Computed values

hydroxylated monoclinic HfO2(001) surface (7.6 bridging OH/nm²), Hf atom (in Cl2Hf; bonded to 2 Cl, and to 3 O of the surface) of the adsorbed product of the step O-H* + O-HfCl3* → (O)2HfCl2* + HCl (earlier: HfCl4 binds at O-H and loses Cl as HCl), coverage = 0.95/nm2 by HSE06 ΔSCF on r2SCAN+rVV10 geometries (remark: its lab check passed, but had no case like this; the product may have lower forms; less sure for a transition metal in a compound) -> hafnium 4f7/2 core-electron binding energy shift (ΔCEBE) from the same level in the substrate 0.26 eV